First-principles data

* Hf2ZrIn3 (Cmmm): optB88-vdW (remark: doubtful: it includes the strain energy of another functional's geometry) formation energy from the elements -0.24 eV/atom
* PdAu4Al (Amm2), (010) surface, 8.0 Å film: PBEsol surface energy γ 1.24 J/m²
* K2BC3N3 (Fdd2), (010) surface, 6.6 Å film: r2SCAN+rVV10 EA 1.16 eV
* Mg₉GaSn₂ (#123): r2SCAN electronic density of states near the Fermi level (within about 0.4 eV) 0.360 states/eV per atom
* V₃Mo (#225), substitutional W on the Mo site, 1 in 8: r2SCAN+D3(BJ) electronic density of states near the Fermi level (within about 0.4 eV) 1.325 states/eV per atom
* Ga2AlBAs4 (R3m), (11-20) surface, 9.6 Å film: sX-LDA EA 4.48 eV
* Na₂RuF₆ (#162): r2SCAN unit-cell edge length a 5.410 Å, c 4.641 Å
* Ti₂NbSi₂ (#127), neutral Si-site vacancy, 30-atom cell: EV93 electronic density of states near the Fermi level (within about 0.4 eV) 0.637 states/eV per atom
* ZrNbNiP (#11), (010) surface, 5.3 Å film: LDA workfunction 3.96 eV
* Bi₂InS₄Cl (#12), (010) surface, 9.7 Å film: LDA EA 4.43 eV
* W2Ir3Co3 (Amm2): BEEF-vdW electronic density of states near the Fermi level (within about 0.4 eV) 0.704 states/eV per atom, electron spin polarization in an energy window around EF -2.10 %, largest on-site spin moment 0.768 μ_B
* In₄AsSb₃ (#121): PBEsol shear modulus (VRH average) 21.53 GPa, isotropic Young's modulus in the Voigt–Reuss–Hill (VRH) scheme 55.81 GPa, C11 64.83 GPa, C12 35.90 GPa, C13 36.00 GPa, C33 64.48 GPa
* Sc₃Fe₄Ge₂Si₂ (#71), neutral Sc on the Ge site, 33-atom cell: r2SCAN (remark: not the ground state) electronic density of states near the Fermi level (within about 0.4 eV) 0.627 states/eV per atom, electron spin polarization in an energy window around EF -28.61 %, net spin magnetisation per cell 22.96 μ_B, largest on-site spin moment 2.450 μ_B
* Pt₃Ag (#139), substitutional Cd on the Ag site, 1 in 8: BEEF-vdW electronic density of states near the Fermi level (within about 0.4 eV) 1.127 states/eV per atom
* Mg₃Au₂Ge₄ (#12): MS1 calculated electronic band gap 0.00 eV
* Hf₂Pd₉Bi (#123), neutral interstitial C atom, 24-atom cell: r2SCAN+SOC electronic density of states near the Fermi level (within about 0.4 eV) 0.383 states/eV per atom